Calculated properties

| Crystal | Symmetry | Method | Cell volume per atom [A^3/atom] |
|---|---|---|---|
| YFeSn2 | P-1 | r2SCAN meta-GGA | 23.4 |